Calculated properties

Sc2SeS2 [Immm], carriers: holes
functional: a thermal average over PBEsol's bands (fitted to HSE06's, with spin-orbit coupling)
hole transport effective mass m*_σ from HSE06 bands: 0.423 m_0

chalcopyrite zinc silicon arsenide
functional: a thermal average over PBEsol's bands (fitted to HSE06's, with spin-orbit coupling)
hole transport effective mass m*_σ from HSE06 bands: 0.381 m_0

BaZnO2 [P3121]
functional: a thermal average over PBEsol's bands (fitted to HSE06's, with spin-orbit coupling)
hole transport effective mass m*_σ from HSE06 bands: 4.353 m_0

SnIn2ZnP4 [I-42m]
functional: a thermal average over PBEsol's bands (fitted to HSE06's, with spin-orbit coupling)
hole transport effective mass m*_σ from HSE06 bands: 0.543 m_0

InP (indium phosphide)
functional: a thermal average over PBEsol's bands (fitted to HSE06's, with spin-orbit coupling)
hole transport effective mass m*_σ from HSE06 bands: 0.552 m_0

AlS (aluminum monosulfide) [P6_3/mmc]
functional: a thermal average over PBEsol's bands (fitted to HSE06's)
hole transport effective mass m*_σ from HSE06 bands: 0.767 m_0

cubic boron phosphide
functional: a thermal average over PBEsol's bands (fitted to HSE06's, with spin-orbit coupling)
hole transport effective mass m*_σ from HSE06 bands: 0.440 m_0

Y2O2Se (yttrium oxyselenide) [P-3m1]
functional: a thermal average over PBEsol's bands (fitted to HSE06's, with spin-orbit coupling)
hole transport effective mass m*_σ from HSE06 bands: 0.694 m_0